Calculated properties

formula, system, functional, remark, result
"methylated amorphous SiO2 (a model of SiOCH), with 2.8 Si-CH3 and 1.4 OH per nm²", "reaction Ru(tmm)(CO)3 → Ru(tmm)(CO)2* + CO (Ru(tmm)(CO)3 = tricarbonyl(trimethylenemethane)ruthenium) at a full inhibitor layer of butanoic acid (bound by nPrCOOH + OH* → C4H7O2* + H2O; 0.7 per nm²), 1.45 nm² cell, gas at 10 Pa", transition-state theory on HSE06-D3(BJ)//r2SCAN+rVV10, not checked against measurements; an unconfirmed saddle; one patch of a glass that a learned potential made; the slab may have a lower form; with estimated vibrations, "Arrhenius activation energy for reaction from the adsorbed state (250 °C) 1.76 eV; log10(k/s⁻¹) from the adsorbed state at 250 °C -3.9; log kb (base 10, backward reaction, s⁻¹) at 250 °C 9.1; log10 γ (γ = reaction probability per collision) at 250 °C -16.4"
amorphous Si3N4 with 4.3 NH2 and 4.3 NH per nm², "reaction Mo(CO)6 → Mo(CO)5* + CO at a full inhibitor layer of methanesulfonic acid (bound by MeSO3H + NH2* → CH3SO3* + NH3; 3.4 per nm²), less one molecule per cell,, 1.16 nm² cell, gas at 10 Pa", transition-state theory on r2SCAN+rVV10, not checked against measurements; its edge-sharing tetrahedra may be unusually reactive; one patch of a glass that a learned potential made; the slab has a lower form; with estimated vibrations, "Arrhenius activation energy for reaction from the adsorbed state (250 °C) 1.50 eV; log10(A / s⁻¹) for the reaction from the adsorbed state at 250 °C 12.1; log10(k/s⁻¹) from the adsorbed state at 250 °C -2.4; log kb (base 10, backward reaction, s⁻¹) at 250 °C 7.3; log10 γ (γ = reaction probability per collision) at 250 °C -13.2"